Simulation summary

Calculations on the (0001) facet of Gd<sub>6</sub>WO<sub>12</sub> (gadolinium tungsten oxide) (R-3) with r²SCAN yield an adsorption energy of CO on a metal or metalloid ion of -0.30 eV. With r2SCAN+U, we obtain for the (110) facet of PdCrTiO<sub>6</sub> (palladium chromium titanium oxide) (P4<sub>2</sub>nm) an adsorption energy of CO on a metal or metalloid ion of -0.52 eV. With r2SCAN+U, we obtain for the (001) facet of Ge1 O9 V3 (P-1) (on: cation) an adsorption energy of CO on a metal or metalloid ion of -0.22 eV, an adsorption energy of H2O on a metal or metalloid ion of -0.64 eV and an adsorption energy of CO on a metal or metalloid ion less that of H2O of 0.42 eV. With r2SCAN+U, we obtain for the (001) facet of Fe<sub>9</sub>Ti<sub>7</sub>O<sub>24</sub> (iron titanium oxide) (P1) (on: cation) an adsorption energy of CO on a metal or metalloid ion of -0.57 eV. Calculations on the (011) surface of Ba2VO4 (P21/c) (on: cation) with r2SCAN+U yield an adsorption energy of CO on a metal or metalloid ion of -1.18 eV. With r²SCAN, we obtain for the (131) facet of Li<sub>3</sub>CoMn<sub>2</sub>O<sub>6</sub> (lithium cobalt manganese oxide) (C2) (on: cation) an adsorption energy of CO on a metal or metalloid ion of -0.78 eV, an adsorption energy of H2O on a metal or metalloid ion of -0.62 eV and an adsorption energy of CO on a metal or metalloid ion less that of H2O of -0.16 eV. With r2SCAN+U, we obtain for the (100) facet of perovskite GdTiO<sub>3</sub> an adsorption energy of CO on a metal or metalloid ion of -1.19 eV. Calculations on the (001) facet of Ba<sub>3</sub>V<sub>2</sub>O<sub>7</sub> (barium vanadium oxide) (I4/mmm) with r2SCAN+U yield an adsorption energy of CO on a metal or metalloid ion of -0.19 eV. With r2SCAN+U, we obtain for the (010) facet of CaV<sub>2</sub>O<sub>4</sub> (calcium vanadium oxide) (P2<sub>1</sub>/c) an adsorption energy of CO on a metal or metalloid ion of -1.05 eV. Calculations on the (001) facet of GdY<sub>3</sub>Fe<sub>4</sub>O<sub>12</sub> (gadolinium yttrium iron oxide) (Pm) with r2SCAN+U yield an adsorption energy of CO on a metal or metalloid ion of -0.47 eV. Calculations on the (10-12) facet of Ca<sub>2</sub>VO<sub>3</sub> (calcium vanadium oxide) (P-3m1) (on: cation, u: V 3) with r2SCAN+U with 3 eV on V yield an adsorption energy of CO on a metal or metalloid ion of -0.77 eV. With r2SCAN+U with 3.5 eV on V, we obtain for the (10-14) facet of calcite-type vanadium borate (on: cation, u: V 3.5) an adsorption energy of CO on a metal or metalloid ion of -0.67 eV, an adsorption energy of H2O on a metal or metalloid ion of -1.28 eV and an adsorption energy of CO on a metal or metalloid ion less that of H2O of 0.61 eV. Calculations on the (010) facet of Ca<sub>3</sub>V<sub>2</sub>O<sub>7</sub> (calcium vanadium oxide) (Cmc2<sub>1</sub>) with r2SCAN+U yield an adsorption energy of CO on a metal or metalloid ion of -0.28 eV. With r²SCAN, we obtain for the (001) facet of strontium orthostannate (P4<sub>2</sub>/ncm) an adsorption energy of CO on a metal or metalloid ion of -0.29 eV. With r2SCAN+U, we obtain for the (110) facet of pseudobrookite cobalt dititanate (on: cation) an adsorption energy of CO on a metal or metalloid ion of -0.63 eV, an adsorption energy of H2O on a metal or metalloid ion of -0.93 eV and an adsorption energy of CO on a metal or metalloid ion less that of H2O of 0.31 eV. Calculations on the (0001) surface of Ga4V2O9 (P-3c1) with r2SCAN+U yield an adsorption energy of CO on a metal or metalloid ion of -0.45 eV.